First-principles data

At the PBEsol+D3(BJ) level, Cs₄AuLiAs₂ in C2/m (remark: doubtful) shows a direction-averaged hole mass mh (harmonic mean) of 0.911 m_e.
According to WC, B₄P₂AsSb in Amm2 has a direction-averaged hole mass mh (harmonic mean) of 0.256 m_e.
According to r²SCAN+rVV10, CsTlK₂I₄ in P2/m (remark: doubtful) has a direction-averaged hole mass mh (harmonic mean) of 1.993 m_e.
At the TASK level, Ba₂CdTeO₆ in R3̄ (remark: doubtful) shows a direction-averaged hole mass mh (harmonic mean) of 1.590 m_e.
According to r²SCAN, Sb2O2S in Pnnm has a direction-averaged hole mass mh (harmonic mean) of 0.671 m_e and a highest phonon frequency at q = 0 for the cell used in the calculation of 634.1 cm^-1.
At the GAM level, NaLiGa2S4 in I-4 shows a direction-averaged hole mass mh (harmonic mean) of 0.784 m_e.
At the rVV10 level, Mg4Cl3FAt4 in I-42m shows a direction-averaged hole mass mh (harmonic mean) of 1.079 m_e.
At the WC level, LiFeZrSnO₆ in R3 (remark: not the ground state; doubtful) shows a direction-averaged hole mass mh (harmonic mean) of 2.401 m_e.